MnRh5Co2 (I4/mmm); MACE-MPA-0 (machine-learned potential); elastic stiffness c44: 148.3 GPa; Poisson's ratio (Voigt–Reuss–Hill average): 0.273; isotropic aggregate VP: 5.867 km/s; transverse sound velocity vt of the polycrystalline aggregate: 3.279 km/s; elastic-constant Debye temperature TD: 456.9 K
Ni5Co2SiGe3 (P3m1); MACE-MPA-0 (machine-learned potential); elastic stiffness c44: 24.51 GPa; Poisson's ratio (Voigt–Reuss–Hill average): 0.387; isotropic aggregate VP: 5.168 km/s; transverse sound velocity vt of the polycrystalline aggregate: 2.223 km/s; elastic-constant Debye temperature TD: 323.8 K
VAs (I4_1md); r2SCAN; elastic stiffness c44: 97.89 GPa; Poisson's ratio (Voigt–Reuss–Hill average): 0.257; isotropic aggregate VP: 6.385 km/s; transverse sound velocity vt of the polycrystalline aggregate: 3.652 km/s; elastic-constant Debye temperature TD: 490.1 K
Mn4Ni (I4/m); SevenNet-l3i5 (machine-learned potential); elastic stiffness c44: 142.5 GPa; Poisson's ratio (Voigt–Reuss–Hill average): 0.368; isotropic aggregate VP: 6.835 km/s; transverse sound velocity vt of the polycrystalline aggregate: 3.121 km/s; elastic-constant Debye temperature TD: 470.9 K